## reaction HCOOH* → HCO* + OH* on Ir(211) precovered with 1.6 hfac per nm², 1.82 nm² cell, hfac: hexafluoroacetylacetonate
rev-vdW-DF2 results
remark: the barrier may be too high, as the path starts above the reactants' lowest state
C-O distance in the transition state (breaking bond): 1.88 Å
magnitude of the transition state's imaginary frequency (rigid slab): 299 cm-1
net Bader charge on the adsorbate in the transition state: -0.51 e
zero-point correction to the forward barrier: -0.05 eV